Calculated properties

Crystal  Space group  Functional  Atomic volume [Å³/atom]
Mo3Hf2B4  Pnma  r²SCAN  12
AlGa5In2  P-1  r²SCAN  21
PaLi2K2Te4  C2/m  r2SCAN+rVV10  32
In2La3Ge  P-3m1  r²SCAN  29